* SrZnO2 [No. 152]: r2SCAN shear elastic modulus 33 GPa, elastic modulus 89 GPa
* Ti2NiSi2 [C2/m]: r2SCAN shear elastic modulus 80 GPa, elastic modulus 207 GPa